Mo3Al2GeSi3 in C2 | r2SCAN | electrons per atom (filled shells, Ge 4p) 2.6 | band centre from the Fermi level (filled shells, Ge 4p) -4.45 eV | electrons per atom (filled shells, Si 3p) 2.7 | band centre from the Fermi level (filled shells, Si 3p) -4.04 eV
RuLaAsO in No. 129 | r2SCAN | electrons per atom (filled shells, La 5d) 1.4 | band centre from the Fermi level (filled shells, La 5d) -4.13 eV | electrons per atom (filled shells, La 4f) 0.2 | band centre from the Fermi level (filled shells, La 4f) -3.28 eV | electrons per atom (filled shells, Ru 4d) 7.5 | band centre from the Fermi level (filled shells, Ru 4d) -2.29 eV
Tl2LaNpSe4 in P2/m | r²SCAN+rVV10 | electrons per atom (filled shells, Np 6d) 1.9 | electrons per atom (filled shells, Np 5f) 4.2 | band centre from the valence band top (filled shells, Np 5f) -0.68 eV | electrons per atom (filled shells, Se 4p) 4.5 | band centre from the valence band top (filled shells, Se 4p) -2.74 eV
Sc3SiSe in No. 11 | r2SCAN | electrons per atom (filled shells, Sc 3d) 1.9 | band centre from the Fermi level (filled shells, Sc 3d) -1.77 eV | electrons per atom (filled shells, Si 3p) 3.5 | band centre from the Fermi level (filled shells, Si 3p) -2.28 eV | electrons per atom (filled shells, Se 4p) 4.7 | band centre from the Fermi level (filled shells, Se 4p) -4.78 eV